GGA-PBEsol gives MgZnO2 (Imma) (remark: doubtful: it includes the strain energy of another functional's geometry) an energy relative to the ordered R$\bar{3}$m structure of -2.554 meV per atom.